{"compound": "MnCo3Ni4Al8", "space_group": "I4/mmm", "method": "DFT (r2SCAN)", "remark": "doubtful", "formation energy [eV/atom]": -0.6}
{"compound": "PbSnTe2", "space_group": "R-3m", "method": "SCAN", "remark": "doubtful: it includes the strain energy of another functional's geometry", "formation energy [eV/atom]": -0.3}
{"compound": "InAlSeS", "space_group": "Pnma", "method": "LAK", "remark": "doubtful: it includes the strain energy of another functional's geometry", "formation energy [eV/atom]": -0.9}
{"compound": "LaRhAsO", "space_group": "P4/nmm", "method": "AM05", "remark": "doubtful: it includes the strain energy of another functional's geometry", "formation energy [eV/atom]": -2.0}
{"compound": "IrCoGe4", "space_group": "P4/mmm", "method": "MACE-MPA-0 (machine-learned potential)", "formation energy [eV/atom]": -0.2}
{"compound": "V2Nb3Ta2C7", "space_group": "R3m", "method": "DFT-PBEsol", "formation energy [eV/atom]": -0.6}
{"compound": "Sn5SSe4", "space_group": "C2/m", "method": "DFT-PBEsol", "formation energy [eV/atom]": -0.4}
{"compound": "Ba2SrLu4O9", "space_group": "R3", "method": "hybrid DFT (HSE06)", "formation energy [eV/atom]": -3.4}
{"compound": "CaSn2S5", "space_group": "Pmmn", "method": "rVV10", "formation energy [eV/atom]": -0.9}
{"compound": "Pd6Sn2Si", "space_group": "P-62m", "method": "OFR2", "remark": "doubtful: it includes the strain energy of another functional's geometry", "formation energy [eV/atom]": -0.6}
{"compound": "V4Se7S", "space_group": "P3m1", "method": "MACE-MPA-0 (machine-learned potential)", "remark": "doubtful: it includes the strain energy of another functional's geometry", "formation energy [eV/atom]": -0.7}
{"compound": "Ni7PdCu4Sn4", "space_group": "Pmmm", "method": "DFT (r2SCAN)", "formation energy [eV/atom]": -0.1}
{"compound": "YbZn11", "space_group": "I4_1/amd", "method": "r2SCAN+D4", "remark": "doubtful: it includes the strain energy of another functional's geometry", "formation energy [eV/atom]": -0.2}
{"compound": "LiAl2In3S4Se4", "space_group": "P-4", "method": "SCAN+rVV10", "remark": "doubtful: it includes the strain energy of another functional's geometry", "formation energy [eV/atom]": -1.0}
{"compound": "CdSn5Te5S", "space_group": "Cm", "method": "WC", "remark": "doubtful: it includes the strain energy of another functional's geometry", "formation energy [eV/atom]": -0.3}
{"compound": "AgCdHgBSe4", "space_group": "I-4", "method": "DFT (LDA)", "formation energy [eV/atom]": -0.2}
{"compound": "Ni7PtCu", "space_group": "Fmm2", "method": "DFT (r2SCAN)", "formation energy [eV/atom]": 0.0}
{"compound": "FeIr2Ni", "space_group": "I-4m2", "method": "hybrid DFT (HSE06)", "remark": "doubtful: it includes the strain energy of another functional's geometry", "formation energy [eV/atom]": -0.1}
{"compound": "HfTa3Si2", "space_group": "Fmm2", "method": "PET-OMAD-S (machine-learned potential)", "formation energy [eV/atom]": -0.6}
{"compound": "Ru6Al5P", "space_group": "Immm", "method": "SevenNet-l3i5 (machine-learned potential)", "formation energy [eV/atom]": -0.7}
{"compound": "SrSiAs2O8", "space_group": "C2/m", "method": "DFT (r2SCAN)", "formation energy [eV/atom]": -2.1}
{"compound": "MgCdZn3Te5", "space_group": "Imm2", "method": "DFT-PBEsol", "formation energy [eV/atom]": -0.5}
{"compound": "AgSn2Se3", "space_group": "Immm", "method": "DFT-PBEsol", "formation energy [eV/atom]": -0.3}
{"compound": "ZrWCoSi2", "space_group": "I-4m2", "method": "SevenNet-0 (machine-learned potential)", "formation energy [eV/atom]": -0.6}